When a Se vacancy with added 2 H near the interface of amorphous Al2O3 on monolayer WSe2 (1.6 Å into the monolayer WSe2 from interface 1) is calculated with HSE06+D3(BJ) (remark: one site in one model; this method missed its lab check), the isotropic W-183 hyperfine coupling of the atom with the most spin (charge state -2) is 0.0 MHz.